| compound | case | method | remark | bond length F-B [Å] | height above the adsorbate-free surface's top heavy atom [Å] |
|---|---|---|---|---|---|
| bare (0001) β-Si3N4 | F atom (in BF2; bonded to B) of reacted BF3 (split into BF2 (on N and Si) and F (on Si)), at a coverage of 0.67/nm² | r2SCAN+rVV10 | the surface is metastable, as it has a lower form; other products may be lower | 1.30 | 2.2 |